gas-phase dissociative ionization e⁻ + Sc(vinyl)Cl2 → Sc(vinyl)Cl + Cl⁺ + 2 e⁻
functional: PBE0-D3(BJ)//ωB97X-D3(BJ)
remark: not checked against measurements
thermodynamic energy threshold E_thr at 0 K: 18.19 eV